MeCHO adsorbed on Ru(0001), with a full layer of H in fcc hollows, coverage 0.99 per nm², intact by r2SCAN+rVV10 (remark: at best metastable, as a reacted form is lower in r2SCAN+rVV10) -> net Bader charge on the adsorbate -0.02 e, work function change on adsorption -0.26 eV